r2SCAN+rVV10 predicts that the Al(111)/w-Al0.67Sc0.33N(0001)/Al(111) capacitor in short circuit (8 cation planes thick, ordered alloy with zigzag chains of the rarer cation, fcc Al strained to fit the film, abrupt single-domain model, polarized from bottom to top, with one N vacancy in the outermost layer at the top interface, one per 55 Å², neutral cell) (remark: not checked against measurements; an electrode reconstructed) has an uncorrected vacancy formation energy referenced to N2 at 0 K of 4.00 eV, a number of electrons donated by the defect to the bottom electrode's own atoms (Bader analysis) of 0.04 and an excess Bader electron count due to the defect, summed over the top electrode's own atoms of -0.06.

LDA on r2SCAN+rVV10 geometries gives the CoSi2/Al0.67Sc0.33N/CoSi2 stack in short circuit ((0001)-oriented wurtzite film, Si-terminated (111) electrodes) (8 cation planes thick, ordered alloy with zigzag chains of the rarer cation, fluorite-type CoSi2 strained to fit the film, abrupt single-domain model, polarized from bottom to top, with one N vacancy in the outermost layer at the top interface, one per 83 Å², neutral cell) (remark: not checked against measurements; an electrode reconstructed) an uncorrected vacancy formation energy referenced to N2 at 0 K of 3.71 eV.